Crystal, Space group, System, measured, Method, Remark, Result
AlCrW2O8, "P2/c, No. 13", -, -, r2SCAN+U, -, bulk elastic modulus 231 GPa
GdCuW2O8, P-1, "element: O, face: (0 1 0)", -, r2SCAN+U, -, surface oxygen vacancy formation energy 4.41 eV
CdGa4Sb4Te, R3m, -, -, r2SCAN meta-GGA, -, magnetization M 0.00 μB per atom
MgCdSe2, I-42d, -, -, "the study of doping limits (r2SCAN+rVV10, against HSE06's band edges)", -, E_F − E_V at the p-type doping limit 0.18 eV; n-type doping limit below the conduction band minimum -0.44 eV
half-Heusler TiNiSn(111), -, -, -, r2SCAN+rVV10, from the mean of two faces 0.6 eV apart, electron affinity (semilocal DFT) 3.64 eV; semilocal ionisation potential IP = E_vac − E_V 4.18 eV
Ca2ZnIrO6(100), "P21/c, No. 14", -, -, r2SCAN meta-GGA, -, E_surf 1.12 J m⁻²
ordered Cd0.5Zn0.5Se, "I-42d, No. 122", -, -, r2SCAN+rVV10, -, modulus of rigidity (G) 21 GPa; Young's modulus of elasticity 56 GPa
Sr2FeTaO6(11-1), "C2/m, No. 12", -, -, "HSE06, as a correction to r2SCAN+rVV10", from the mean of two faces 2.4 eV apart; about 1.3 eV more on a face of like energy, HSE06 ionization potential 5.80 eV; electron affinity χ calculated with HSE06 2.16 eV
Hf3Zn5, "Cmcm, No. 63", -, -, r2SCAN meta-GGA, -, D_calc 10.64 g/cm³; signed distance to the hull of all other phases (positive above) 37 meV per atom; cohesive energy per atom 3.55 eV per atom; total density of states (TDOS) at E_F 0.51 per eV per atom
MgZr2In3(001), "Cmmm, No. 65", -, -, r2SCAN meta-GGA, -, E_surf 1.43 J m⁻²
monocelsian (BaAl2Si2O8), -, -, "BaAl2Si2O8 (phase not stated): formation enthalpy -4222.1 kJ/mol, or -3.3661 eV/atom (298 K)", r2SCAN meta-GGA, -, E_form -3.28 eV per atom
SrCaSi, "Pnma, No. 62", -, -, r2SCAN+rVV10, -, bulk elastic modulus 38 GPa
Cd3BeSe4, "P-43m, No. 215", -, -, r2SCAN+rVV10, -, E_form -0.74 eV per atom
Zn35MoO36, P3m1, (0001) surface, -, r2SCAN meta-GGA, -, E_surf 1.11 J m⁻²
Bi3SbSe3, "P21/m, No. 11", -, -, r2SCAN+rVV10, -, magnetization M 0.00 μB per atom
ThHf2N4, "Pnma, No. 62", -, -, r2SCAN meta-GGA, -, V/N 13.2 A^3/atom
L10 PdZn(101), "P4/mmm, No. 123", -, -, "BEEF-vdW, on RPBE's structures", -, O adsorption energy (BEEF-vdW) 0.85 eV; adsorption energy ΔE_ads of OOH calculated with the BEEF-vdW functional 3.31 eV; BEEF-vdW adsorption energy difference E_ads(O) − E_ads(OOH) -2.46 eV
Cu15CdGa4(113), "P4/mmm, No. 123", -, -, DFT (PBEsol), -, workfunction 4.66 eV
Ni2VAl, "Fm-3m, No. 225", -, -, DFT (PBEsol), -, E_form -0.39 eV per atom
LaPd2Ga, Pnma, (101) surface, -, RPBE, -, H adsorption energy (RPBE) -0.35 eV
BaNb2O6(201), "Pmma, No. 51", -, -, r2SCAN meta-GGA, may be polar, E_surf 0.91 J m⁻²
CsBr2F, "P4/mmm, No. 123", -, -, HSE06+D3, -, theoretical min. direct gap 3.34 eV; theoretical band gap in the presence of spin-orbit coupling 3.15 eV; D_calc 4.03 g/cm³; signed distance to the hull of all other phases (positive above) 13 meV per atom
Ca6PbO8(211), "Fm-3m, No. 225", -, -, r2SCAN meta-GGA, -, E_surf 1.43 J m⁻²
HfTiInN, "P-3m1, No. 164", -, -, HSE06 hybrid DFT, -, theoretical energy band gap 0.00 eV
Ga4GeSb2Se, I-42m, start: r²SCAN, -, GW (G0W0 from r2SCAN), -, theoretical energy band gap 0.83 eV
Er2Hf2O7, "Fd-3m, No. 227", -, -, HSE06 hybrid DFT, -, D_calc 9.50 g/cm³; signed distance to the hull of all other phases (positive above) 62 meV per atom
Be7Al8ReSi8N24, P1, -, -, HSE06 hybrid DFT, -, theoretical energy band gap 1.78 eV
SeF6(2-1-13), "R-3, No. 148", -, -, r2SCAN+rVV10, -, E_surf 0.12 J m⁻²
YSb3Te6, "R3m, No. 160", -, -, "the study of doping limits (r2SCAN+rVV10, against HSE06's band edges)", -, n-type doping limit below the conduction band minimum 0.48 eV
Sc3Mg3Pt2, P-62m, -, -, r2SCAN meta-GGA, -, E_form -0.72 eV per atom
LaRu2GeN, Cmcm, -, -, r2SCAN meta-GGA, -, D_calc 8.72 g/cm³; signed distance to the hull of all other phases (positive above) 16 meV per atom; cohesive energy per atom 5.75 eV per atom; total density of states (TDOS) at E_F 0.46 per eV per atom
SrBiZr7O16, P1, -, -, r2SCAN meta-GGA, -, V/N 12.9 A^3/atom